1. Ti3NbIn2 (space group #164): r2SCAN wavelength of the reflectance dip 410 nm, reflectivity at the dip 46 %
2. TaRh2Ir (space group P4/mmm): r2SCAN wavelength of the reflectance dip 740 nm, reflectivity at the dip 52 %
3. Y8CAs3Te3 (space group #166): r²SCAN+rVV10 wavelength of the reflectance dip 680 nm, reflectivity at the dip 21 %
4. CaLaGa4 (space group #71): r2SCAN wavelength of the reflectance dip 490 nm, reflectivity at the dip 42 %
5. LaMgGa4 (space group #191): r2SCAN wavelength of the reflectance dip 480 nm, reflectivity at the dip 57 %
6. La5RhAg4 (space group #123): r2SCAN wavelength of the reflectance dip 650 nm, reflectivity at the dip 46 %
7. Ca2IrGa12 (space group P4/mmm): r2SCAN wavelength of the reflectance dip 660 nm, reflectivity at the dip 55 %
8. CaMgAg2Ga2 (space group #164): r2SCAN wavelength of the reflectance dip 520 nm, reflectivity at the dip 48 %
9. Hf4CuAg (space group #123): r2SCAN wavelength of the reflectance dip 580 nm, reflectivity at the dip 50 %
10. KCr2O4 (space group #10): r²SCAN+U wavelength of the reflectance dip 630 nm, reflectivity at the dip 7 %
11. NbCo (space group #63): r2SCAN wavelength of the reflectance dip 510 nm, reflectivity at the dip 56 %
12. Ag6Te2Se (space group #12): r2SCAN wavelength of the reflectance dip 480 nm, reflectivity at the dip 31 %
13. Mg2AgIn2 (space group #38): r2SCAN wavelength of the reflectance dip 690 nm, reflectivity at the dip 77 %
14. Y4RuIr3 (space group #139): r2SCAN wavelength of the reflectance dip 430 nm, reflectivity at the dip 32 %
15. Sr2IrZn3Ge4 (space group #115): r2SCAN wavelength of the reflectance dip 550 nm, reflectivity at the dip 45 %
16. SrPtBi (space group #62): r²SCAN+rVV10 wavelength of the reflectance dip 580 nm, reflectivity at the dip 42 %
17. BaLa5P6 (space group #12): r²SCAN+rVV10 wavelength of the reflectance dip 420 nm, reflectivity at the dip 26 %
18. Ba2NiRhIn4 (space group Amm2): r2SCAN wavelength of the reflectance dip 520 nm, reflectivity at the dip 43 %
19. Sc3Rh2Ag (space group P4/mmm): r2SCAN wavelength of the reflectance dip 440 nm, reflectivity at the dip 30 %
20. Sc5Ir4Pd (space group #123): r2SCAN wavelength of the reflectance dip 410 nm, reflectivity at the dip 30 %
21. YHf2P3 (space group P-3m1): r2SCAN wavelength of the reflectance dip 600 nm, reflectivity at the dip 28 %
22. Ca2Pt2Cu (space group #71): r2SCAN wavelength of the reflectance dip 420 nm, reflectivity at the dip 42 %
23. Sc4CuC2Sb (space group P-6m2): r2SCAN wavelength of the reflectance dip 700 nm, reflectivity at the dip 45 %
24. VWRhPt (space group Pmmm): r2SCAN wavelength of the reflectance dip 410 nm, reflectivity at the dip 57 %
25. La2AuGa10 (space group I4/mmm): r2SCAN wavelength of the reflectance dip 560 nm, reflectivity at the dip 61 %
26. Cu2AuAlS4 (space group I-42m): r2SCAN wavelength of the reflectance dip 580 nm, reflectivity at the dip 2 %
27. Pt3Au3Te8 (space group R-3m): r²SCAN+rVV10 wavelength of the reflectance dip 580 nm, reflectivity at the dip 43 %
28. TaRh8 (space group I4/mmm): r2SCAN wavelength of the reflectance dip 530 nm, reflectivity at the dip 63 %
29. SrAgAl3 (space group I4mm): r2SCAN wavelength of the reflectance dip 490 nm, reflectivity at the dip 48 %
30. Ba2Mg4Sn3Ge (space group #115): r2SCAN wavelength of the reflectance dip 700 nm, reflectivity at the dip 36 %
31. BaIr2B2 (space group Fddd): r2SCAN wavelength of the reflectance dip 690 nm, reflectivity at the dip 38 %
32. Ti3RhIr2 (space group #123): r2SCAN wavelength of the reflectance dip 600 nm, reflectivity at the dip 52 %